Crystal & Symmetry & Case & Functional & Remark & Result \\
\hline
TiAl (titanium monoaluminide) & P4/mmm & L1₀, (111)[11-2] shear, other stresses relaxed & r2SCAN meta-GGA & this method missed its lab check; run without spin, though a magnetic state lies lower at the highest stress; in r2SCAN an instability sets in before the peak & ideal shear strength (first peak of the true stress) 5.85 GPa; ratio of the ideal strength to the shear modulus 0.100 \\
WC & P-6m2 & WC-type structure, in shear on (11-20) along [0001], other stresses relaxed & RPBE & the same calculation in r2SCAN missed its lab check & ideal shear strength (first peak of the true stress) 38.2 GPa \\
InP & F-43m & ordered alloy with Sn on 1 of 8 In sites, neutral In7SnP8 cell of symmetry F-43m, in shear on (111) along [11-2], other stresses relaxed & HSE06 on r2SCAN geometries & not checked against measurements; a rough estimate, from a coarse k-mesh; another distortion may set in much earlier; earlier instabilities weren't tested & ideal shear strength (estimated at r2SCAN's peak strain) 3.98 GPa \\
Mo$_2$C (molybdenum hemicarbide) & Pbcn & ζ-Fe$_2$N-type (a < c < b), shear on the (010) plane in the [001] direction, all other stress components relaxed & GGA-PBEsol & the same calculation in r2SCAN missed its lab check; in r2SCAN an instability sets in before the peak & ideal shear strength (first peak of the true stress) 20.5 GPa \\
AlN (aluminium nitride) & F-43m & under (111)[-1-12] shear, all other stress components relaxed & HSE06 on r2SCAN geometries & the same calculation in r2SCAN missed its lab check; in r2SCAN an instability sets in before the peak & ideal shear strength (estimated at r2SCAN's peak strain) 36.6 GPa \\
InAs (indium monoarsenide) & F-43m & under (111)[-1-12] shear, all other stress components relaxed & r2SCAN meta-GGA & this method missed its lab check & ideal shear strength (first peak of the true stress) 6.96 GPa; ratio of the ideal strength to the shear modulus 0.307 \\